rhombohedral Y-Pd-Ag compound YPdAg4 in R3m, rhombohedral by r²SCAN-L => enthalpy of formation -0.3 eV per atom